- acetylacetone (enol) adsorbed on bare diamond(100), with symmetric dimers (2×1), molecularly adsorbed at 0.99 per nm²: r2SCAN+rVV10 (remark: at best metastable, as a reacted form is lower in r2SCAN+rVV10) shortest bond from adsorbate C to surface C 1.56 Å, shortest bond from adsorbate O to surface C 1.43 Å